Calculated properties

## BeCdSe2 [Pmc21]
PET-OMat-S (machine-learned potential) results
ΔEf: -0.66 eV atom⁻¹

## Ga2NP [P3m1]
r²SCAN results
theoretical band-gap energy: 0.00 eV

## BeMg3Te4 [P-43m]
r²SCAN+D3(BJ)-ATM results
static dielectric constant: 7.7

## K5CuO4 [C2/m]
r²SCAN+D3(BJ) results
mean atomic volume: 18.7 Å³/atom

## SrMgAgSn2 [I-4m2], [001] axis strained uniaxially by -3%
HSE03 results
theoretical band-gap energy: 0.00 eV

## YScAlN3 [P3m1], [1-100] axis strained uniaxially by +2.4%
HSE06 results
theoretical minimum direct energy gap: 2.627 eV

## ordered Y3MgAl0.5In1.5 [I4mm], fixed Y6Zn2AlIn3 cell
PBEsol results
frequency of the lowest Γ-point optical mode (negative values denote imaginary frequencies): 70.89 cm-1

## Ag2CdGeS2Te2 [Fmm2]
PET-OMat-S (machine-learned potential) results
G_Hill: 12.98 GPa
Hill-averaged Young's modulus: 35.41 GPa
ν (Hill average): 0.364
longitudinal wave velocity of the polycrystalline aggregate: 3.383 km s⁻¹
polycrystalline transverse sound velocity: 1.563 km s⁻¹
Debye temperature ΘD from the average sound velocity: 172.4 K